monoclinic HfO2, Ti_Hf–H_i complex, charge 0, spin 1/2, about C1 symmetry | DFT-HSE06 | total hydrogen spin population 0.01 electrons | total hafnium spin population 0.01 electrons | total oxygen spin population 0.07 electrons | total titanium spin population 0.90 electrons
alpha-quartz SiO2 (P3_221, #154), P_Si–H_i complex, charge -1, spin 1/2, about C1 symmetry | DD-PBE0 on HSE06 geometries (remark: this charge is never the stable one) | total hydrogen spin population 0.13 electrons | total oxygen spin population 0.33 electrons | total phosphorus spin population 0.52 electrons | total silicon spin population 0.02 electrons